DFT results

MS2 run on GeSi2N4 (Pm, No. 6) finished: mean electron mass = 0.37 m_e